the reaction Ir(acac)(CO)2* → Ir(CH3C(O)CC(CH3)O)(CO)2* + H* on Ir(111) precovered with 11.2 Al per nm² (1.61 nm² cell, acac: acetylacetonate) was studied in rev-vdW-DF2 (remark: the barrier may be far too high, as the path may not begin at the reactant's lowest pose; the surface itself rearranges; the search may have missed a lower arrangement of the layer; the barrier may be too low, as DFT didn't follow the whole path), where its C–H distance in the transition state, breaking bond equals 1.77 Å, its magnitude of the imaginary vibrational wavenumber at the saddle point, slab kept rigid equals 706 cm^-1, its q_Bader(ads) at the TS equals -4.89 e and its ΔZPE‡ (forward) equals -0.19 eV.

Within transition-state theory on r²SCAN+rVV10, the reaction Ga-O + CH3OH → Ga-OCH3 + H-O of one molecule with one Ga-O bond in a-InGaZnO4 (at one 1.86 Å bond picked as typical, with the attacked Ga bonded to 5 O, and the leaving O to 2 Ga, 1 In and 1 Zn at angles of 91°, 100° and 158° to the bond) (remark: not checked against measurements; a learned potential made the glass; other bonds change too; may be several orders of magnitude too high; the search is unsure in glasses with a metal; the attacked bond doesn't fully break; no tunnelling or back reaction) is found to have a decadic logarithm of the rate coefficient in s⁻¹ for a molecule in the site neighbouring the bond at 25 °C of 0.8.

The reaction O-H* + Zr(MeCp)2Me(OMe) → O-Zr(MeCp)2Me* + MeOH (first ligand exchange) on monoclinic ZrO2(-111) hydroxylated to 4.5 bridging OH/nm² (1.33 nm² cell) was studied in r²SCAN+rVV10 (remark: not checked against measurements), where its ΔE from infinitely separated reactants to infinitely separated products equals -0.93 eV, its net energy change for adsorption plus surface reaction, starting from separated reactants and excluding product desorption equals -1.32 eV and its energy cost of releasing the product molecule from the surface into the gas phase equals 0.39 eV.

Within r²SCAN on r²SCAN+rVV10 geometries, the reaction Si-O + HBr → Si-Br + H-O of one molecule with one Si-O bond in amorphous Si4O5N2 (at the bond with the lowest transition state found) (remark: barely checked against measurements; a learned potential made the glass; probably about 0.2 eV too low, to judge by coupled cluster on molecules) is found to have an activation energy relative to the molecule's lowest-energy state next to the bond of 0.36 eV.

Within optB86b-vdW, bilayer GaS (parallel, AbbA BccB stacking) (under a vertical pressure of 4 GPa, sites lettered from the bottom, anions in capitals) (remark: not checked against measurements) is found to have a VB edge position relative to E_vac on the upper side of -5.879 eV and a conduction band edge with respect to the vacuum level above the slab of -4.065 eV.

The etch step F(g) → F (on the site's own Si), with none of the surface's bonds parted (the first reaction of F• near the Si-Si back bond of (*Si)3SiBr) on Si(111) with one Br bonded to every outermost Si atom (1.15 nm² cell) was studied in r²SCAN+rVV10 (remark: its electronic state is in doubt), where its length of the Si–F bond formed in the reaction, in the product geometry equals 1.66 Å.

Within HSE06, a Rh substitutional on Ga (Rh_Ga) in β-Ga2O3 (charge +1, spin 1/2, on the Ga site with 6 O at a mean 2.00 Å, about Cs symmetry) is found to have an integrated spin density summed over all Ga sites of 0.00 electrons, an integrated spin density summed over all O sites of 0.29 electrons and an integrated spin density summed over all Rh sites of 0.70 electrons.

Within transition-state theory on r²SCAN+rVV10, the reaction O-SiHMe(OEt)* + O3 → O-SiMe(OEt)(OOOH)* (oxidant's insertion; following O-H* + SiHMe(OEt)2 → O-SiHMe(OEt)* + EtOH; the grafted Si is bonded to one O of the surface) on α-cristobalite SiO2(101) terminated by 4.9 non-geminal single silanol groups per nm² (1.63 nm² cell) (remark: not checked against measurements; one determinant describes ozone poorly) is found to have a log10(rate/s⁻¹) per free site from the gas at 1 Torr, 100 °C of 2.3, a log10(rate/s⁻¹) per free site from the gas at 1 Torr, 200 °C of 2.2, a log10(rate/s⁻¹) per free site from the gas at 1 Torr, 300 °C of 2.2, a log10(rate/s⁻¹) per free site from the gas at 1 Torr, 400 °C of 2.2, a common logarithm of the rate constant in s⁻¹ for the adsorbed reactant to cross the barrier at 100 °C of 8.8 and a common logarithm of the rate constant in s⁻¹ for the adsorbed reactant to cross the barrier at 200 °C of 9.4.

Within HSE06, a Si dangling bond (backed by two Si and one Ge, a model of the Pb1 centre) near the interface of SiO2 on Si0.75Ge0.25(001) strained to Si (1.0 Å into the Si0.75Ge0.25 from interface 1, total charge 0, reaction: Si-F + H2O → Si-OH + HF) (remark: one path at one site in one model; a higher saddle may be missing; not checked against measurements) is found to have a barrier for the forward reaction of 1.37 eV and a reverse reaction barrier of 1.02 eV.

Within optB88-vdW//rev-vdW-DF2, atomic H adsorbed on Al-terminated θ-CuAl2(001) precovered with 8.2 N per nm² (1.46 nm² cell) (remark: the same calculation in rev-vdW-DF2 missed its lab check on clean surfaces; the surface itself rearranges; the layer rearranges into a lower form than its reference; the search may have missed a lower arrangement of the layer; may include a further rebuilding of the surface) is found to have a H2(g)-referenced formation energy of -0.23 eV and a ΔΔE_ads vs. clean surface (positive = weaker binding) of -0.09 eV.

Within PBEsol, the W_Ru substitution at the CSL Σ7 (321)[-111] symmetric tilt boundary in RuAl (CsCl structure) (one solute atom per 1.00 nm²) (remark: not checked against measurements) is found to have a change in Griffith work of interfacial separation per solute atom (Rice-Wang, negative if embrittling), solute at the energetically preferred site on either fracture surface of -0.24 eV.

H2 adsorbed on Ge(100)-(2×1), with one OH and one H on each dimer, and every OH on the same side of the row (coverage 0.78 per nm², intact) was studied in HSE06-D3//r²SCAN+rVV10 (remark: not checked against measurements), where its adsorption energy, defined as E(adsorbate/surface) − E(surface) − E(free adsorbate) equals -0.11 eV.

Within HSE06, platinum adatom on free-standing single-layer 1T-ZrS2 (remark: such sites, shapes and spins missed their lab check) is found to have a total spin magnetisation (q = -1) of 1 Bohr magnetons, a nearest-neighbour Pt–S distance in charge state -1 of 2.33 Å, a Δz of Pt above the outermost atomic plane (q = -1) of 0.48 Å, a Bader (QTAIM) charge of the Pt atom, q = -1 of -0.26 e, a total spin magnetisation (q = -2) of 0.0 Bohr magnetons and a nearest-neighbour Pt–S distance in charge state -2 of 2.34 Å.

the reaction Co(iPr-dad)2(g) + 8 SiH2I2(g) → CoSi2(s) + 2 CH3CCH(g) + 3 C2H4(g) + 6 SiI2(g) + 4 HCN(g) + 10 H2(g) + 4 HI(g) (iPr-dad: 1,4-diisopropyl-1,4-diazabutadiene) was studied in ωB97M(2) with measured sublimation enthalpies and rev-vdW-DF2's formation energy of the solid (remark: the same calculation in ωB97M-V missed its lab check), where its enthalpy of reaction at 298 K equals 21.02 eV.

solid Y(thd)3(C7H10N2) (C7H10N2 has SMILES CN(C)c1ccncc1) (molecular crystal, space group P21, 2 formula units per primitive cell, hypothetical packing copied from the Tb analogue) was studied in PBE0-D4//rev-vdW-DF2 (remark: the same calculation in rev-vdW-DF2 missed its lab check on differences between like compounds), where its sublimation energy at 0 K without ZPE equals 173.9 kJ mol⁻¹, its Δ_subH at 298 K (approximated by static Δ_subE − 2RT) equals 169.0 kJ mol⁻¹ and its D4 London dispersion contribution to the sublimation energy (no vibrations) equals 222.7 kJ mol⁻¹.

Within r²SCAN on r²SCAN+rVV10 geometries, the reaction W-O + H2S → W-SH + H-O of one molecule with one W-O bond in a-WO3 (at one 1.81 Å bond picked as typical, with the attacked W bonded to 4 O, and the leaving O to 2 W at an angle of 124° to the bond) (remark: not checked against measurements; a learned potential made the glass; its cells are open ones, with large voids; the search is unsure in glasses with a metal) is found to have an insertion energy of the intact molecule from the gas phase to a site beside the bond in the empty glass of -0.27 eV.

N2O(ads) → N2(ads) + O(ads) on acetylacetonate-covered Ru(0001) (2.5 ligands/nm²) (1.59 nm² cell, acac: acetylacetonate) was studied in rev-vdW-DF2, where its N–O distance in the transition state, breaking bond equals 1.69 Å, its magnitude of the imaginary vibrational wavenumber at the saddle point, slab kept rigid equals 418 cm^-1, its q_Bader(ads) at the TS equals -1.39 e and its ΔZPE‡ (forward) equals -0.04 eV.

Ca on Pb's site in tetragonal PbTiO3 [P4mm] was studied in HSE06, where its nearest-neighbour Ca–O distance, charge state 0 equals 2.39 Å and its displacement of Ca from the lattice site in charge state 0 equals 0.11 Å.

Within DD-PBE0 on HSE06 geometries, the Fe-Sn pair (Fe_Ga–Sn_Ga) in wurtzite GaN (charge 0, spin 2, about Cs symmetry, nucleus: Fe with 4 N at 2.00 to 2.10 Å, part of the defect and with the most spin) (remark: transition-metal guests' couplings missed their lab check; the orbital term is left out, and may be large) is found to have a ⁵⁷Fe Fermi contact coupling of -12.9 MHz and an anisotropic ⁵⁷Fe hyperfine coupling constant b (A∥ = a + 2b) of 4.96 MHz.

Re on In's site in InAlP2 [P-4m2] was studied in HSE06, where its nearest-neighbour Re–P distance, charge state -1 equals 2.32 Å and its displacement of Re from the lattice site in charge state -1 equals 0.02 Å.

The B-vacancy pair (B_Mg–V_Mg) in MgO [Fm-3m] (charge 0, spin 1/2, about Cs symmetry, nucleus: Mg with 6 O at 2.03 to 2.14 Å, 2.14 Å from the atom with the most spin, mean of 2 alike, the higher in isotropic coupling's size of 2 such) was studied in DD-PBE0 on HSE06 geometries (remark: HSE06, which gave the structure, may spread the hole too far; the isotropic part lacks core polarization), where its ²⁵Mg Fermi contact term a_iso equals 2.12 MHz and its b(²⁵Mg) = (A∥ − a)/2 equals -0.26 MHz.

Within binary-encounter-Bethe (BEB) theory on G0W0 levels//ωB97X-D3(BJ), gaseous Sr(OH)2 (name: dihydroxostrontium) (remark: not checked against measurements) is found to have an electron impact energy at maximum σ_ion of 72 eV.

Within RPBE on r²SCAN geometries, vacancy-mediated Cd diffusion in NTa [P-6m2] (on N's site, paired with a vacancy of N, rich limits set by the pure elements or spontaneous vacancies, ignoring other compounds) (remark: the same calculation in r2SCAN missed its lab check; may not be converged with the cell's size; a structure wasn't relaxed in its final electronic state; diffusion in real samples may be far faster) is found to have an E_a for diffusion, equilibrium c_v, Ta-rich of 4.85 eV and an E_a for diffusion, equilibrium c_v, N-rich of 6.74 eV.

polar orthorhombic (Pca21) ZrO2 with La on 6.25% of the cation sites and Mo on 3.12% of the cation sites (stress-free, one quasi-random Zr29La2MoO64 cell, uniform polarization reversal with the polar and spacer layers swapping roles) was studied in LDA (remark: the same calculation in r2SCAN+rVV10 missed its lab check; real films switch at far lower fields), where its intrinsic coercive field for forward switching, from the steepest slope of the energy path equals 7.4 MV/cm and its intrinsic coercive field from max. dE/dP along the path, backward switching equals 7.3 MV/cm.

The manganese impurity atom on the (111) facet of Rh [Fm-3m] (unreconstructed, with the B step (close-packed, with a triangular microfacet), on the vicinal (332) surface with terraces 12.3 Å wide, one Mn per 8.0 Å of step, with Mn in place of a top-layer Rh atom at the step's foot) was studied in PBEsol (remark: converged only to about 0.04 eV), where its work function minus that of the bare surface equals 0.08 eV.

Within r²SCAN with semicore states, an O atom (bonded to 2 In and 1 Ga at 1.82 to 2.18 Å) in a-In–Ga–Zn–O with cation ratio In:Ga:Zn = 1:2:1 (defect-free, quenched sample 6) (remark: such values missed their lab check; a learned potential made the glass) is found to have a C_Q(¹⁷O) of 5.26 MHz.

the reaction TiF4(g) + 12 SiH2I2(g) → TiSi2(s) + 6 SiI4(g) + 4 SiH3F(g) + 6 H2(g) was studied in r²SCAN+rVV10//rev-vdW-DF2 (remark: this method missed its lab check, putting depositions too far uphill), where its ΔE_elec of reaction equals -0.39 eV, its ΔG_rxn (200 °C, each gas at 1 bar) equals -1.03 eV, its ΔG_rxn (300 °C, each gas at 1 bar) equals -1.14 eV and its ΔG_rxn (400 °C, each gas at 1 bar) equals -1.26 eV.

An O atom (bonded to 1 In and 2 Ga; to 2 Ga without the defect; 3.19 Å from the defect) at interstitial H (charge +1; as a hydroxyl; nearest metals Ga at 2.5 Å, In at 2.6 Å, Zn at 2.7 Å, In at 2.8 Å and Ga at 2.8 Å) in a-In–Ga–Zn–O with cation ratio In:Ga:Zn = 2:3:1 was studied in LAK on r²SCAN geometries (remark: such values missed their lab check; a learned potential made the glass), where its C_Q(¹⁷O) equals 5.00 MHz.

Within r2SCAN, Ge on Al's site at the perfect basal screw dislocation in AlN [P63mc] (Burgers vector 1/3⟨11-20⟩, line along ⟨11-20⟩, core structure: shuffle set, in the middle of a six-membered ring, one defect per 12.4 Å of line) (remark: this method missed its lab check in Si) is found to have a dislocation binding energy of the defect with charge +1, positive if attractive of 0.13 eV, a dislocation binding energy of the defect with charge 0, positive if attractive of 1.56 eV and a dislocation binding energy of the defect with charge -1, positive if attractive of 2.18 eV.

Co substituting for Al at the Σ5 (310)[001] symmetric tilt grain boundary in CsCl-type RhAl (one solute atom per 0.84 nm²) was studied in PBEsol (remark: not checked against measurements), where its change in Griffith work of interfacial separation per solute atom (Rice-Wang, negative if embrittling), solute at the energetically preferred site on either fracture surface equals 0.59 eV.

The reaction Si-CH3 + CH3OH → Si-OCH3 + CH4 of one molecule with one Si-CH3 bond in low-k organosilicate glass (SiCOH) with a 1:1 CH3:Si ratio (Si22C22O33H66 supercell) (at one 1.85 Å bond picked for a low product, with the attacked Si bonded to 3 O and 1 C, and the leaving C to 3 H and 1 Si at angles of 111°, 111° and 112° to the bond, in the product) was studied in r²SCAN+rVV10 (remark: the glass is a bond-switching model), where its Si···O separation of the attacked centre and the guest molecule's O equals 1.62 Å.

The reaction Ge-Se + HF → Ge-F + H-Se of one molecule with one Ge-Se bond in a-GeSe (at one 2.37 Å bond picked for a low transition state, with the attacked Ge bonded to 2 Se and 2 Ge, and the leaving Se to 2 Ge at an angle of 113° to the bond) was studied in r²SCAN+rVV10 (remark: not checked against measurements; a learned potential made the glass), where its insertion energy of the intact molecule from the gas phase to a site beside the bond in the empty glass equals -0.38 eV.